Calculated properties

Compound; Space group; Theory; Formation enthalpy [eV/atom]
Al2GaF9; P-3m1; LDA; -3.42